Simulation summary

r2SCAN+rVV10 gives C15H10ClN3O5 (P-1, No. 2) a shortest H–N bond length of 1.03 Å, a shortest C–H bond length of 1.08 Å, a shortest C–O bond length of 1.23 Å, a shortest O–N bond length of 1.23 Å, a shortest C–N bond length of 1.29 Å and a nearest-neighbour C–C distance of 1.37 Å. r2SCAN + SOC predicts that K4AgAuP2 (C2/m) has a spin-orbit-induced spin splitting in the valence band of 0.00 meV, a linear-in-k valence-band spin-splitting parameter of 0.00 eV Å, a spin splitting ΔCB of 0.00 meV and a spin-splitting coefficient αCB of 0.00 eV Å. DFT-HSE06 gives C7H5ClN4O (P2_1/c, No. 14) a calculated minimum direct band gap of 4.68 eV and a calculated electronic band gap Eg with SOC included of 4.63 eV. r2SCAN+rVV10 gives Cs2Er2US6 (C2/m) an avg. Bader vol. (Cs) of 37.1 Å^3, an avg. Bader vol. (Er) of 14.9 Å^3, an avg. Bader vol. (U) of 19.6 Å^3 and an avg. Bader vol. (S) of 32.7 Å^3. r2SCAN+rVV10 gives AuF (Pnma) an ε2^inter(3 eV) of 12 and an ε2^inter(5 eV) of 3.5. DFT-r2SCAN gives Sc4RhCu3 (Pmmm, No. 47) a ratio of absorption cross-section to particle volume for a small sphere suspended in water at wavelengths of 400 to 700 nm of 25 μm²/μm³ and a ratio of absorption cross-section to particle volume for a small sphere suspended in water at wavelengths of 700 to 1350 nm of 8.2 μm²/μm³. DFT-r2SCAN gives HfTi3Fe4 (P4/mmm, No. 123) an ε2^inter(0.5 eV) of 19, an ε2^inter(0.75 eV) of 21, an ε2^inter(1 eV) of 19, an ε2^inter(1.25 eV) of 18, an ε2^inter(1.5 eV) of 22 and an ε2^inter(2 eV) of 36. DFT-r2SCAN gives PbAlO(AsO4) (C2/c, No. 15) a calculated smallest direct gap including spin–orbit coupling (SOC) of 3.73 eV. DFT-r2SCAN predicts that SrNi5As3 (Cmcm) has a maximum ρλ over the transport axes of 31.4 ×10⁻¹⁶ Ω m². r2SCAN+rVV10 predicts that In4Sn4Bi3 (P-1, No. 2) has a formation energy from the elements of 0.05 eV/atom. DFT-r2SCAN predicts that Mg6CuSi (Amm2, No. 38) has a real part of the dielectric function at 633 nm of -18 and an ε″(633 nm) of 18. r2SCAN+U predicts that VAsO2Br (P2_1/m, No. 11) has an atomic volume of 16.4 A^3/atom.